Simulation summary

When Sc3Ru2Ni (P4/mmm) is calculated with HSE06, the density of states within about 0.4 eV of the Fermi level is 0.372 states/eV per atom.

We ran PBEsol on Se substituting for P in NpP (Fm-3m) (25% Se) and found that its density of states within about 0.4 eV of the Fermi level is 2.995 states/eV per atom, its spin polarisation near the Fermi level is 84.39 %, its net spin moment of the cell is 15.01 μB and its largest spin moment on one atom is 3.298 μB.

We ran HSE12s on Mg15Bi (P-6m2) and found that its density of states within about 0.4 eV of the Fermi level is 0.381 states/eV per atom.

We ran r²SCAN+SOC on Ta6WMo5 (Immm) and found that its density of states within about 0.4 eV of the Fermi level is 0.746 states/eV per atom.

When CuSb (P21/m) is calculated with r²SCAN-L, the density of states within about 0.4 eV of the Fermi level is 0.419 states/eV per atom.

We ran WC on Bi substituting for Sn in HfCuSn (I4/mmm) (1 in 10) and found that its density of states within about 0.4 eV of the Fermi level is 0.350 states/eV per atom.

We ran PBEsol on a substitutional Sn impurity at the Zr site (next to 3 C and 3 N) in Hf5Zr2C3N4 (Cm) (1-in-6 replacement) and found that its density of states within about 0.4 eV of the Fermi level is 0.248 states/eV per atom.

We ran LDA on a neutral C interstitial defect in MgNi (P63/mmc) (supercell size: 36 atoms) and found that its density of states within about 0.4 eV of the Fermi level is 0.626 states/eV per atom.